an extra In atom in amorphous In2O3, charge +3, mean over cells | DFT (r2SCAN) (remark: not checked against measurements; a learned potential made the glass; may be too low, as a lower state was found) | migration barrier over 10 Å from the lowest-energy site 1.98 eV
the transition state of the gas-phase protolysis Sn(CH3O)(CH3)3 + CH3OH → Sn(CH3O)2(CH3)2 + CH4, singlet path | ωB97X-D3(BJ) | unsigned imaginary frequency ν_i 1120 cm-1 | net Hirshfeld charge on the first reactant moiety -0.01 e
amorphous-phase Hf₂Si₂O₅N₂, reaction Si-O + H2 → Si-H + H-O of one molecule with one Si-O bond, single Si–O bond (1.61 Å) selected for a low-lying transition state, with the Si under attack coordinated by 3 O + 1 N and the leaving O coordinated by 1 Si + 1 Hf, angle to the bond 97° | r2SCAN on r2SCAN+rVV10 geometries (remark: the same calculation in r2SCAN+rVV10 missed its lab check on reaction energies; a learned potential made the glass; other bonds change too; the search is unsure in glasses with a metal; the attacked bond doesn't fully break) | overall reaction energy from the free gas molecule and guest-free glass to the product (negative if downhill) 1.13 eV
surface reaction CH₃CH₂I_ads → CH₃CHI_ads + H_ads on Ir(111) with 4.8 × 10¹⁴ cm⁻² of preadsorbed I, A = 1.03 nm² | optB88-vdW//rev-vdW-DF2 (remark: the same calculation in rev-vdW-DF2 missed its lab check on clean surfaces' barriers; an adsorbed state may be short-lived) | activation barrier for the back reaction starting from separately adsorbed products 0.87 eV